Within r²SCAN, PtAg₂Au₂ [P1̄] is found to have a plasma frequency of 5.80 eV, a vF,rms of 8.86 ×10⁵ m/s, a product of resistivity and mean free path of 13.6 ×10⁻¹⁶ Ω m², a minimum unscreened plasma frequency of 5.03 eV, a maximum plasma frequency of 6.38 eV and a best-axis ρλ of 11.5 ×10⁻¹⁶ Ω m². Y₆P₅F [C2/m] was studied in r²SCAN, where its plasma frequency equals 3.51 eV, its vF,rms equals 6.29 ×10⁵ m/s, its product of resistivity and mean free path equals 25.7 ×10⁻¹⁶ Ω m², its minimum unscreened plasma frequency equals 3.25 eV, its maximum plasma frequency equals 3.70 eV and its best-axis ρλ equals 23.6 ×10⁻¹⁶ Ω m². Au2InSb [Amm2] was studied in r²SCAN, where its plasma frequency equals 7.32 eV, its vF,rms equals 11.1 ×10⁵ m/s, its product of resistivity and mean free path equals 10.6 ×10⁻¹⁶ Ω m², its minimum unscreened plasma frequency equals 6.37 eV, its maximum plasma frequency equals 7.84 eV and its best-axis ρλ equals 9.42 ×10⁻¹⁶ Ω m². Ag6ReBr12 [R-3] was studied in r2SCAN+rVV10, where its plasma frequency equals 0.80 eV, its vF,rms equals 1.38 ×10⁵ m/s, its product of resistivity and mean free path equals 114 ×10⁻¹⁶ Ω m², its minimum unscreened plasma frequency equals 0.51 eV, its maximum plasma frequency equals 0.91 eV and its best-axis ρλ equals 91.0 ×10⁻¹⁶ Ω m². Within r²SCAN, Pd7Au3In [P1] is found to have a plasma frequency of 4.83 eV, a vF,rms of 6.10 ×10⁵ m/s, a product of resistivity and mean free path of 13.7 ×10⁻¹⁶ Ω m², a minimum unscreened plasma frequency of 4.18 eV, a maximum plasma frequency of 5.15 eV and a best-axis ρλ of 12.6 ×10⁻¹⁶ Ω m². Sc₂RhPt [Fm3̄m] was studied in r²SCAN, where its plasma frequency equals 6.58 eV, its vF,rms equals 7.28 ×10⁵ m/s and its product of resistivity and mean free path equals 8.58 ×10⁻¹⁶ Ω m². Within r²SCAN, Ca2PdSn8 [P4/mmm] is found to have a plasma frequency of 4.39 eV, a vF,rms of 6.87 ×10⁵ m/s, a product of resistivity and mean free path of 19.0 ×10⁻¹⁶ Ω m², a minimum unscreened plasma frequency of 4.26 eV, a maximum plasma frequency of 4.63 eV and a best-axis ρλ of 17.0 ×10⁻¹⁶ Ω m². Within r2SCAN+rVV10, ordered Ba₀.₅Sr₀.₅Cu [P6₃mc] is found to have a plasma frequency of 2.93 eV, a vF,rms of 4.79 ×10⁵ m/s, a product of resistivity and mean free path of 30.8 ×10⁻¹⁶ Ω m², a minimum unscreened plasma frequency of 2.85 eV, a maximum plasma frequency of 3.07 eV and a best-axis ρλ of 29.9 ×10⁻¹⁶ Ω m². Ca₄Pt₃Au [P4/mmm] was studied in r²SCAN, where its plasma frequency equals 4.70 eV, its vF,rms equals 9.53 ×10⁵ m/s, its product of resistivity and mean free path equals 22.0 ×10⁻¹⁶ Ω m², its minimum unscreened plasma frequency equals 4.66 eV, its maximum plasma frequency equals 4.72 eV and its best-axis ρλ equals 21.8 ×10⁻¹⁶ Ω m². Y₂RuPt₃Al₄ [P4̄m2] was studied in r²SCAN, where its plasma frequency equals 4.16 eV, its vF,rms equals 4.99 ×10⁵ m/s, its product of resistivity and mean free path equals 15.3 ×10⁻¹⁶ Ω m², its minimum unscreened plasma frequency equals 3.48 eV, its maximum plasma frequency equals 4.46 eV and its best-axis ρλ equals 12.9 ×10⁻¹⁶ Ω m². Within r²SCAN, RhPtCuIn [F4̄3m] is found to have a plasma frequency of 5.16 eV, a vF,rms of 7.98 ×10⁵ m/s and a product of resistivity and mean free path of 16.2 ×10⁻¹⁶ Ω m². Within r²SCAN, Ta4Mo [I4/mmm] is found to have a plasma frequency of 7.52 eV, a vF,rms of 5.93 ×10⁵ m/s, a product of resistivity and mean free path of 5.55 ×10⁻¹⁶ Ω m², a minimum unscreened plasma frequency of 6.51 eV, a maximum plasma frequency of 7.98 eV and a best-axis ρλ of 4.90 ×10⁻¹⁶ Ω m². Sc2InTe4 [Cmcm] was studied in r2SCAN+rVV10, where its plasma frequency equals 1.52 eV, its vF,rms equals 3.85 ×10⁵ m/s, its product of resistivity and mean free path equals 83.7 ×10⁻¹⁶ Ω m², its minimum unscreened plasma frequency equals 0.73 eV, its maximum plasma frequency equals 2.30 eV and its best-axis ρλ equals 36.1 ×10⁻¹⁶ Ω m². Ba3Mg4Sn4 [Immm] was studied in r²SCAN, where its plasma frequency equals 1.04 eV, its vF,rms equals 3.28 ×10⁵ m/s, its product of resistivity and mean free path equals 175 ×10⁻¹⁶ Ω m², its minimum unscreened plasma frequency equals 0.54 eV, its maximum plasma frequency equals 1.48 eV and its best-axis ρλ equals 96.9 ×10⁻¹⁶ Ω m². Within r²SCAN, Mg₄RhZn₃ [P4/mmm] is found to have a plasma frequency of 6.55 eV, a vF,rms of 9.82 ×10⁵ m/s, a product of resistivity and mean free path of 11.5 ×10⁻¹⁶ Ω m², a minimum unscreened plasma frequency of 6.26 eV, a maximum plasma frequency of 6.68 eV and a best-axis ρλ of 11.3 ×10⁻¹⁶ Ω m². Within r²SCAN, Ba₆Ge₅N₂ [Pmmn] is found to have a plasma frequency of 1.54 eV, a vF,rms of 3.89 ×10⁵ m/s, a product of resistivity and mean free path of 85.6 ×10⁻¹⁶ Ω m², a minimum unscreened plasma frequency of 0.29 eV, a maximum plasma frequency of 2.61 eV and a best-axis ρλ of 29.9 ×10⁻¹⁶ Ω m². Within r²SCAN, NbW₁₄Mo [Cmmm] is found to have a plasma frequency of 6.89 eV, a vF,rms of 9.07 ×10⁵ m/s, a product of resistivity and mean free path of 10.0 ×10⁻¹⁶ Ω m², a minimum unscreened plasma frequency of 6.83 eV, a maximum plasma frequency of 6.97 eV and a best-axis ρλ of 9.77 ×10⁻¹⁶ Ω m². Within r²SCAN, La5AgAl4 [P4/mmm] is found to have a plasma frequency of 2.60 eV, a vF,rms of 3.74 ×10⁵ m/s, a product of resistivity and mean free path of 31.4 ×10⁻¹⁶ Ω m², a minimum unscreened plasma frequency of 1.98 eV, a maximum plasma frequency of 2.85 eV and a best-axis ρλ of 25.7 ×10⁻¹⁶ Ω m². Within r²SCAN, La₂Cu₄AgSn₃ [P4̄m2] is found to have a plasma frequency of 4.06 eV, a vF,rms of 6.24 ×10⁵ m/s, a product of resistivity and mean free path of 20.2 ×10⁻¹⁶ Ω m², a minimum unscreened plasma frequency of 3.15 eV, a maximum plasma frequency of 4.45 eV and a best-axis ρλ of 17.1 ×10⁻¹⁶ Ω m². LaNiPdSnAs [P4/nmm] was studied in r²SCAN, where its plasma frequency equals 3.59 eV, its vF,rms equals 4.49 ×10⁵ m/s, its product of resistivity and mean free path equals 19.6 ×10⁻¹⁶ Ω m², its minimum unscreened plasma frequency equals 1.68 eV, its maximum plasma frequency equals 4.23 eV and its best-axis ρλ equals 14.3 ×10⁻¹⁶ Ω m². Within r²SCAN, Ti6Pd7Al16 [Fm-3m] is found to have a plasma frequency of 2.68 eV, a vF,rms of 3.87 ×10⁵ m/s and a product of resistivity and mean free path of 30.4 ×10⁻¹⁶ Ω m². Within r2SCAN+rVV10, LaMg2Bi2 [Cmcm] is found to have a plasma frequency of 4.21 eV, a vF,rms of 8.12 ×10⁵ m/s, a product of resistivity and mean free path of 24.3 ×10⁻¹⁶ Ω m², a minimum unscreened plasma frequency of 1.22 eV, a maximum plasma frequency of 5.11 eV and a best-axis ρλ of 16.5 ×10⁻¹⁶ Ω m². Within r²SCAN, Mg₂Pt₉Bi [P4/mmm] is found to have a plasma frequency of 3.74 eV, a vF,rms of 3.73 ×10⁵ m/s, a product of resistivity and mean free path of 14.5 ×10⁻¹⁶ Ω m², a minimum unscreened plasma frequency of 2.73 eV, a maximum plasma frequency of 4.16 eV and a best-axis ρλ of 11.7 ×10⁻¹⁶ Ω m². TiMoAs [P-62m] was studied in r²SCAN, where its plasma frequency equals 2.23 eV, its vF,rms equals 2.94 ×10⁵ m/s, its product of resistivity and mean free path equals 31.5 ×10⁻¹⁶ Ω m², its minimum unscreened plasma frequency equals 1.74 eV, its maximum plasma frequency equals 2.98 eV and its best-axis ρλ equals 17.7 ×10⁻¹⁶ Ω m². Within r²SCAN, Ti₃Ni₂Cu [Cmmm] is found to have a plasma frequency of 3.54 eV, a vF,rms of 2.52 ×10⁵ m/s, a product of resistivity and mean free path of 11.1 ×10⁻¹⁶ Ω m², a minimum unscreened plasma frequency of 3.10 eV, a maximum plasma frequency of 3.87 eV and a best-axis ρλ of 9.64 ×10⁻¹⁶ Ω m². Within r²SCAN, Y₂Mg₂In [R3̄m] is found to have a plasma frequency of 3.63 eV, a vF,rms of 3.89 ×10⁵ m/s, a product of resistivity and mean free path of 15.7 ×10⁻¹⁶ Ω m², a minimum unscreened plasma frequency of 3.49 eV, a maximum plasma frequency of 3.89 eV and a best-axis ρλ of 13.6 ×10⁻¹⁶ Ω m². TiMnRuRh [F4̄3m] was studied in r²SCAN, where its plasma frequency equals 3.81 eV, its vF,rms equals 2.92 ×10⁵ m/s and its product of resistivity and mean free path equals 11.7 ×10⁻¹⁶ Ω m². Tc₃NiP₄ [Pm] was studied in r²SCAN, where its plasma frequency equals 2.29 eV, its vF,rms equals 3.38 ×10⁵ m/s, its product of resistivity and mean free path equals 34.0 ×10⁻¹⁶ Ω m², its minimum unscreened plasma frequency equals 1.52 eV, its maximum plasma frequency equals 2.67 eV and its best-axis ρλ equals 27.1 ×10⁻¹⁶ Ω m². Within r²SCAN, Ca₂Pd₃AuIn₂ [P3m1] is found to have a plasma frequency of 5.53 eV, a vF,rms of 7.35 ×10⁵ m/s, a product of resistivity and mean free path of 12.8 ×10⁻¹⁶ Ω m², a minimum unscreened plasma frequency of 4.26 eV, a maximum plasma frequency of 6.07 eV and a best-axis ρλ of 10.8 ×10⁻¹⁶ Ω m². Within r²SCAN, Pd5AuSn3 [P63/mcm] is found to have a plasma frequency of 4.41 eV, a vF,rms of 6.66 ×10⁵ m/s, a product of resistivity and mean free path of 18.1 ×10⁻¹⁶ Ω m², a minimum unscreened plasma frequency of 4.31 eV, a maximum plasma frequency of 4.61 eV and a best-axis ρλ of 15.5 ×10⁻¹⁶ Ω m². Within r²SCAN, Fe4Rh5 [I4/mmm] is found to have a plasma frequency of 4.38 eV, a vF,rms of 3.47 ×10⁵ m/s, a product of resistivity and mean free path of 10.3 ×10⁻¹⁶ Ω m², a minimum unscreened plasma frequency of 3.90 eV, a maximum plasma frequency of 5.21 eV and a best-axis ρλ of 7.51 ×10⁻¹⁶ Ω m². Sc₃Ni₈Pd [R3m] was studied in r²SCAN, where its plasma frequency equals 2.57 eV, its vF,rms equals 1.95 ×10⁵ m/s, its product of resistivity and mean free path equals 16.9 ×10⁻¹⁶ Ω m², its minimum unscreened plasma frequency equals 2.44 eV, its maximum plasma frequency equals 2.63 eV and its best-axis ρλ equals 16.6 ×10⁻¹⁶ Ω m².